Computed values

According to DFT-PBE, KRbMg4As2S2 (C222) has a mean distance from K to its 4 nearest neighbours of 3.257 Å.